DFT results

At the DFT-PBE level, MgZnO2 (P-4m2) (-2.4% biaxial strain in the (110) plane) shows a mean atomic volume of 12.1 A^3/atom.
According to PBE+D3(BJ), MgZn6O7 (magnesium zinc oxide) (Imm2, orthorhombic) (+1% biaxial strain in the (001) plane) has a hole effective mass (harmonic mean over directions) of 0.566 m₀, a strain energy Es of 0.458 meV atom⁻¹ and a mean biaxial stress (tension positive) of 0.610 GPa.